| formula | case | method | remark | result |
|---|---|---|---|---|
| silicon (100) surface in the 2×1 reconstruction with one chlorine atom at each end of every dimer | etch step (*O)(*Si)(*SiCl)SiCl + Cl2(g) → (*Si)(*SiCl)SiCl2 + *OCl (Cl2 breaking the Si-O back bond; O inserted in one of its back bonds), 1.18 nm² cell | r2SCAN+rVV10 | - | zero-point correction to the reaction energy (from the separated reactants to the product) 0.01 eV |
| otherwise hydrogen-covered 4H-SiC(11-20) | reaction N2(g) → N2* (addition to dangling bonds; one N atom bonds to each site) at two top atoms that surface each other across a trough (bare Si and bare C), 1.07 nm² cell | r2SCAN+rVV10 | - | zero-point correction to the reaction energy (from the separated reactants to the product) 0.09 eV |
| non-crystalline HfO2 | reaction Hf-O + HF → Hf-F + H-O of one molecule with one Hf-O bond, at one 1.92 Å bond picked for a low transition state and for a low product, with the attacked Hf bonded to 7 O, and the leaving O to 2 Hf at an angle of 113° to the bond | r2SCAN+rVV10 | a learned potential made the glass; other bonds change too; the molecule falls apart with no barrier; the attacked bond doesn't fully break | zero-point correction to the reaction energy (from the free gas and the empty glass) 0.11 eV |
| Si0.5Ge0.5(100)-(2×1), with one H on each dimer atom | etch step H(g) → H (on the site's own Si), with the surface's Ge-Si (the named bond) parted (the first reaction of H• near the Si-Ge back bond of (*Ge)2SiH2; once the site has reacted with 1 H2), at a site where one Si atom starts bonded to H at 1.49, H at 1.49, Ge at 2.38, Ge at 2.38 Å, 1.22 nm² cell | r2SCAN+rVV10 | one random arrangement of the alloy | zero-point correction to the reaction energy (from the separated reactants to the product) 0.20 eV |
| hydroxylated (101) surface of α-cristobalite SiO2, 4.9 OH nm⁻², all single silanols | reaction O-H* + Hf(NEt2)4 → O-Hf(NEt2)3* + HNEt2 (first ligand exchange), 1.63 nm² cell | r2SCAN+rVV10 | other bonds change too | zero-point correction to the reaction energy (from the separated reactants to the separated products) 0.06 eV |
| non-crystalline Al3O3N | reaction Al-O + H2O → Al-OH + H-O of one molecule with one Al-O bond, at one 1.79 Å bond picked as typical, with the attacked Al bonded to 2 O and 2 N, and the leaving O to 3 Al at angles of 89° and 131° to the bond | r2SCAN+rVV10 | a learned potential made the glass; other bonds change too; the attacked bond doesn't fully break | zero-point correction to the reaction energy (from the free gas and the empty glass) 0.15 eV |
| non-crystalline Al2O3 | reaction Al-O + H2O → Al-OH + H-O of one molecule with one Al-O bond, at one 1.72 Å bond picked for a low transition state, with the attacked Al bonded to 4 O, and the leaving O to 3 Al at angles of 127° and 148° to the bond | r2SCAN+rVV10 | a learned potential made the glass; other bonds change too; the attacked bond doesn't fully break; includes a lasting rearrangement of the glass | zero-point correction to the reaction energy (from the free gas and the empty glass) 0.14 eV |
| clean (0001)-oriented β-Si3N4 surface | etch step COF2(g) → COF (on 1 N and 1 Si) + F (on 1 Si) (COF2 breaking its C-F bond), 1.50 nm² cell | r2SCAN+rVV10 | the surface is metastable, as it has a lower form | zero-point correction to the reaction energy (from the separated reactants to the product) 0.10 eV |
| OH-covered a-InGaZnO4 with 6.9 OH nm⁻² | reaction O-H* + O-SiMe2(NMe2)* → (O)2SiMe2* + HNMe2 (later ligand exchange; following O-H* + SiMe2(NMe2)2 → O-SiMe2(NMe2)* + HNMe2; the grafted Si is bonded to one O of the surface), 1.16 nm² cell | r2SCAN+rVV10 | may be largely strain; one patch of a glass that a learned potential made; other bonds change too | zero-point correction to the reaction energy (to the separated products) 0.04 eV |
| Re(0001) with its terrace covered by 8.6 O per nm² | etch step *ReO2 + *O → ReO3(g) (the Re is an adatom, and takes O from the terrace), 1.05 nm² cell | r2SCAN+rVV10 | the open-shell product is less sure | zero-point correction to the reaction energy (to the separated products) -0.04 eV |